{"compound": "Σ3 (112)[11̄0] symmetric tilt CSL boundary in CsCl-type IrAl with Al substituted by W", "system": "one solute per 0.88 nm² of GB, occupying the most loosely packed Al site", "method": "r²SCAN", "remark": "not checked against measurements", "solute segregation energy, referenced to a substitutional site in bulk IrAl (negative values favour segregation) [eV]": -1.53}
{"compound": "amorphous In-Ga-Zn oxide (In:Ga:Zn = 4:1:1)", "system": "In atom (bonded to 5 O; 2.56 Å from the defect) at interstitial H (charge +1; as a hydroxyl; nearest metals In at 2.4 Å, In at 2.6 Å, In at 2.7 Å, Zn at 2.7 Å and In at 3.1 Å)", "method": "r²SCAN", "remark": "such values missed their lab check, which had only other elements; a learned potential made the glass; the sign means little, as η is near 1", "¹¹⁵In nuclear quadrupole coupling constant (C_Q) [MHz]": -67, "quadrupole asymmetry parameter η": 0.97}
{"compound": "alpha-quartz O₂Si", "system": "carbon substitutional on silicon neighboring a copper interstitial (C_Si–Cuᵢ), most favourable atomic arrangement for each defect charge", "method": "r²SCAN", "remark": "not checked against measurements", "relaxation volume in charge state 0 [Å³]": 27.0}
{"compound": "amorphous InGaZnO4 of low density (5.53 g/cm³)", "system": "O atom (bonded to 1 In, 2 Ga and 1 Zn at 1.85 to 2.28 Å), defect-free, quenched sample 3", "method": "r2SCAN with semicore states", "remark": "such values missed their lab check; a learned potential made the glass", "¹⁷O NMR quadrupolar coupling parameter C_Q [MHz]": -2.20}
{"compound": "the reaction TiCl4* + Al* → TiCl3* + AlCl* on Al-terminated γ-TiAl(110)", "method": "RPBE//rev-vdW-DF2", "remark": "this method puts whole depositions too far uphill; may include the slab's own magnetism", "reaction energy with each species adsorbed separately [eV]": -0.64}
{"compound": "gas-phase reaction AlEt3(NH3) → AlEt3 + NH3", "method": "r2SCAN-D4//PBE0-D3(BJ)", "remark": "this method missed its lab check", "bond dissociation enthalpy, ΔH_298 [kJ/mol]": 101.5}
{"compound": "amorphous InZnO_x (In/Zn = 1/3)", "system": "Zn atom (bonded to 4 O at 1.95 to 2.01 Å), melt-quench model no. 1, without defects", "method": "LAK on r2SCAN geometries", "remark": "such values missed their lab check; a learned potential made the glass", "⁶⁷Zn quadrupolar coupling constant C_Q [MHz]": 9.9}
{"compound": "tetragonal Co₂HfSi₂", "space_group": "I4/mmm, #139", "method": "r²SCAN", "remark": "not checked against measurements", "Hf s-state weight in the summed PDOS at EF [%]": 1, "Hf-d fraction of the projected DOS at the Fermi energy [%]": 30, "Co s-state weight in the summed PDOS at EF [%]": 1, "Co p contribution to the projected density of states at the Fermi level [%]": 2, "Co-d fraction of the projected DOS at the Fermi energy [%]": 51, "Si s-state weight in the summed PDOS at EF [%]": 1}
{"compound": "gas-phase ligand exchange NbH3Cp2 + Al(CH3)3 → NbH2(CH3)Cp2 + AlH(CH3)2", "method": "ωB97M-V//ωB97X-D3(BJ)", "remark": "not checked against measurements", "298 K activation enthalpy for the singlet channel measured from the separated-reactant asymptote [kJ/mol]": 109.8}
{"compound": "gaseous Ru(PMe3)", "system": "name: (trimethylphosphine)ruthenium", "method": "PBE0-D3(BJ)//ωB97X-D3(BJ)", "remark": "the singlet is spin-contaminated, so the true gap is probably about twice this", "singlet energy relative to the triplet (without ZPE) [eV]": 0.19}
{"compound": "bare C54-TiSi2(001)", "system": "bis(cyclopentadienyl)ruthenium adsorbed, 1.57 nm² cell", "method": "RPBE//r2SCAN+rVV10", "remark": "not checked against measurements; includes a rearrangement of the surface; the adsorbed molecule has a nearly broken bond; the slab has a lower form", "energy of molecular adsorption, with negative values meaning bound [eV]": -0.40}
{"compound": "Ta substituting for Sc at the Σ5 (210)[001] symmetric tilt grain boundary in L12 Al3Sc", "system": "0.89 solute atoms per nm²", "method": "LAK + Landauer transport", "remark": "the same calculation in r2SCAN missed its lab check on pure metals' clean boundaries; may not be converged", "solute-induced increase in specific grain boundary resistance [fΩ m²]": 0.010, "resistance–area product (RA) [fΩ m²]": 1.57, "average reflection probability R [%]": 47.5, "Landauer G/A [×10¹⁵ S/m²]": 0.3018}
{"compound": "gas-phase dissociative electron attachment e⁻ + SiMeBr3 → SiBr3 + CH3⁻", "method": "PBE0-D3(BJ)//ωB97X-D3(BJ)", "remark": "not checked against measurements", "Eth (thermochemical, 0 K) [eV]": 3.77}
{"compound": "two-atom system of uncharged Ne and Sc in free space", "system": "lowest-energy electronic solution found, head-on encounter, energy as ECM", "method": "scalar-relativistic MP2", "remark": "not checked against measurements", "distance of closest approach r0 at E = 1000 eV [angstrom]": 0.3944, "distance of closest approach r0 at E = 3000 eV [angstrom]": 0.2409}
{"compound": "wurtzite AlN doped with 33.3% Gd on the cation sites", "system": "(0001) epitaxial film, -1% biaxial strain, alloy modeled by one Al₃₂Gd₁₆N₄₈ SQS, polarization reversal of 48 formula units along the lowest path found without constraints", "method": "HSE06 on r2SCAN+rVV10 geometries", "remark": "4f levels left out", "calculated band gap (at the transition state) [eV]": 3.6}
{"compound": "the gas-phase dissociation Ti(OMe)2⁺ → Ti(OMe)⁺ + OCH3", "method": "ωB97M-V//ωB97X-D3(BJ)", "remark": "not checked against measurements; unsure, as CCSD(T) disagrees", "fragmentation energy at 0 K [eV]": 4.57}
{"compound": "hydroxylated m-ZrO₂(1̄11) with 4.5 × 10¹⁴ bridging OH/cm²", "system": "reaction O-H* + SiMe2(NMe2)2 → O-SiMe2(NMe2)* + HNMe2 (SiMe2(NMe2)2 = bis(dimethylamino)dimethylsilane), surface cell area 1.33 nm², p = 10 Pa", "method": "transition-state theory on optB88-vdW//r2SCAN+rVV10", "remark": "r2SCAN+rVV10 missed its lab check on sticking probabilities", "log10 of the reverse rate constant in s⁻¹ at 250 °C": -1.9, "log10 of the reactive sticking coefficient at 250 °C": -2.1}
{"compound": "amorphous HfO₂ surface with an OH density of 6.7 nm⁻²", "system": "reaction O-H* + AlCl3 → O-AlCl2* + HCl (first ligand exchange), 1.19 nm² supercell", "method": "transition-state theory on HSE06-D3(BJ)//r2SCAN+rVV10", "remark": "r2SCAN+rVV10 missed its lab check on barriers; a higher saddle may lie on the way; a more strongly bound state lies off this path; one patch of a glass that a learned potential made; the products lie above the transition state", "log10(k/s⁻¹) from the adsorbed state at 100 °C": 1.9, "log10(k/s⁻¹) from the adsorbed state at 200 °C": 4.1, "log10(k/s⁻¹) from the adsorbed state at 300 °C": 5.6, "log10(k/s⁻¹) from the adsorbed state at 400 °C": 6.6}
{"compound": "the reaction cyclo[CH2CH2CH2CH2CH2CH2CH2CH]* → cyclo[CH2CH2CH2CH2CH2CH2CHCH]* + H* on Al-terminated θ-CuAl2(001)", "method": "r2SCAN+rVV10//rev-vdW-DF2", "remark": "the same calculation in rev-vdW-DF2 missed its lab check", "activation energy (Ea) relative to the adsorbed reactant state [eV]": 1.12}
{"compound": "second TS of H₃PO₄-promoted hydrolytic Si–N bond scission in aqueous Si(NH₂)F₂-NHSiH₃ (a molecular model of silicon nitride)", "system": "3 further explicit waters, etchant at 1 mol/L, associative path; at this point: Si-O forms", "method": "B3LYP-D4/C-PCM", "silicon–nitrogen separation along the bond to the leaving group [angstrom]": 1.736, "unsigned wavenumber of the imaginary mode [1/cm]": 87, "silicon–oxygen separation along the forming bond [angstrom]": 2.858, "forming bond–leaving group bond angle [deg]": 174}
{"compound": "dissociation of adsorbed cyclo[C(CHCH₃)CHCHCHCH] into cyclo[C(CCH₃)CHCHCHCH]* and H* on Al/Ni-terminated NiAl(110)", "method": "rev-vdW-DF2", "remark": "this method missed its lab check", "activation energy (Ea) relative to the adsorbed reactant state [eV]": 1.07, "apparent activation energy relative to the gas-phase reactant [eV]": -0.27}
{"compound": "clean silicon (001) surface with a 2×1 reconstruction", "system": "reaction P (second layer) + Si (top layer) → P (top layer) + Si (second layer) (direct exchange between the top two layers; the two bonded atoms swap places directly, with no adatom or vacancy to help), 2.36 nm² supercell", "method": "r2SCAN+rVV10", "remark": "not checked against measurements; a bare dimer is flat rather than buckled in some state; a structure isn't fully relaxed", "reaction energy (ΔE_rxn) [eV]": -0.66}
{"compound": "clean Cu(100) single-crystal surface", "system": "ordered monolayer of the phosphonic acid C12H27O3P (R-PO(OH)2 → RPO3* + H2, R = dodecyl), areal density 4.51 nm⁻², 2-molecule supercell", "method": "rev-vdW-DF2", "remark": "this kind of calculation missed its lab check; such changes were mostly too negative", "change in work function after coating (Δφ) [eV]": -0.03}
{"compound": "the aqueous equilibrium [Ge(OH)6]²⁻ + C2H5NO2 ⇌ [Ge(C2H4NO2)(OH)5]²⁻ + H2O", "system": "ligand, in any protonation state: glycinate", "method": "ωB97M-V/SMD//B3LYP-D4 with no outer waters", "remark": "not checked against measurements, and ωB97M-V/SMD's mean absolute error on binding constants is 8.1 log units", "base-10 logarithm of the equilibrium constant at 25 °C": 5.2, "ΔG° of reaction at 25 °C [kJ/mol]": -29.5}
{"compound": "SiH₃ overlayer on Ru(101̄1)", "system": "supercell area of 0.93 nm²", "method": "rev-vdW-DF2", "remark": "at best metastable in rev-vdW-DF2", "Φ at 1.1 adsorbates per nm² [eV]": 4.97, "mean net charge per adsorbate from Bader analysis, coverage 1.1 per nm² [e]": 0.16, "Φ at 2.2 adsorbates per nm² [eV]": 4.78, "mean net charge per adsorbate from Bader analysis, coverage 2.2 per nm² [e]": 0.14, "Φ at 3.2 adsorbates per nm² [eV]": 4.58, "mean net charge per adsorbate from Bader analysis, coverage 3.2 per nm² [e]": 0.15}
{"compound": "clean (110) facet of Mo", "system": "reaction MoOCl4 → MoCl4* + O* at a full inhibitor layer of aniline (bound by aniline → C6H6N* + ½ H2; 2.6 per nm²), surface cell area 1.54 nm²", "method": "optB88-vdW//r2SCAN+rVV10", "remark": "not checked against measurements; from a constrained structure, not a true saddle; the adsorbed precursor is ionized, so this holds only at about one per cell", "activation barrier relative to the adsorbed state [eV]": 1.69}
{"compound": "Cl transfer from TiCpCl3* to AlI₂* to form TiCpCl2* and AlClI₂* on Al-terminated Al₃Ti(110)", "method": "rev-vdW-DF2", "remark": "this method puts whole depositions too far uphill", "reaction energy with each species adsorbed separately [eV]": -0.98}
{"compound": "SiCl₃N(C(CH₃)(NCH₃))(CH₃) adsorbed on Si-terminated CoSi₂(111)", "method": "rev-vdW-DF2", "remark": "a lower, chelated state may have been missed", "shortest interfacial N–Si bond, adsorbate N to surface Si [angstrom]": 1.88, "shortest interfacial N–Co bond, adsorbate N to surface Co [angstrom]": 2.06, "shortest interfacial C–Si bond, adsorbate C to surface Si [angstrom]": 2.05, "maximum C–N bond distance in the adsorbate [angstrom]": 1.51, "intramolecular C–C bond length of the adsorbed species [angstrom]": 1.53, "N-Si bond length of the adsorbed species [angstrom]": 1.72}
{"compound": "w-Al₀.₇₅Sc₀.₂₅N with 4.17% As on the anion sublattice", "system": "unstressed single-domain crystal, disorder represented by a single Al₃₆Sc₁₂N₄₆As₂ quasirandom cell", "method": "r²SCAN", "remark": "not checked against measurements", "elastic stiffness C11 [GPa]": 315, "elastic stiffness C12 [GPa]": 141, "elastic stiffness C13 [GPa]": 115, "elastic stiffness C33 [GPa]": 267, "elastic stiffness C44 [GPa]": 98}
{"compound": "an isolated pair of neutral H and B atoms", "system": "lowest electronic state found, head-on collision, by centre-of-mass energy", "method": "scalar-relativistic CCSD(T)", "remark": "not checked against measurements", "distance of closest approach r0 at E = 1000 eV [angstrom]": 0.0550}
{"compound": "cubic CdTe", "space_group": "F4̄3m, #216", "system": "APB on (110), after in-plane rigid-body translation from the ideal structure, free electron concentration 2×10²⁰ cm⁻³", "method": "HSE06 on r2SCAN geometries", "remark": "not checked against measurements; the cell has little or no gap", "fault energy per unit area [mJ/m²]": 979}
{"compound": "bare TiN(100)", "system": "WCl5 adsorbed on a full inhibitor layer of acetylacetone (enol) (bound by Hacac → C5H7O2* + ½ H2; 3.4 per nm²), 1.78 nm² cell, gas at 10 Pa", "method": "transition-state theory on r2SCAN+rVV10", "remark": "not checked against measurements; each molecule is taken to wait as the bound ion; the adsorbed precursor is ionized, so this holds only at about one per cell; with estimated vibrations", "log10 θeq of the intact molecule at 400 °C, neglecting reactions": -0.7}